DFT results

DFT-r2SCAN predicts that Li4PdO3 in Pmmm has a V/N of 9.3 Å³/atom.

DFT-r2SCAN predicts that Fe2CrO4 in #74 has a V/N of 10.4 Å³/atom.

r²SCAN+rVV10 predicts that KAlMo2O8 in #164 has a V/N of 15.2 Å³/atom.

DFT-PBE predicts that CoScTaO5 in #36 has a V/N of 12.9 Å³/atom.

r²SCAN+rVV10 gives CaPb4Te5 in #166 a V/N of 34.0 Å³/atom.

DFT-r2SCAN predicts that NaMn2CuP2 in #129 has a V/N of 16.6 Å³/atom.

r²SCAN+rVV10 gives Li2SiH4Cl2 in #143 a V/N of 16.2 Å³/atom.

DFT-r2SCAN gives MgZrN2 in #141 a V/N of 11.4 Å³/atom.